DFT results

We ran r2SCAN meta-GGA on a single N-for-O substitution in amorphous-phase InGaZnO₄ (charge 0, with N bonded to Ga at 1.89 Å, Zn at 1.98 Å, In at 2.15 Å) (remark: a learned potential made the glass) and found that its Bader charge q_Bader of that N is -1.14 e.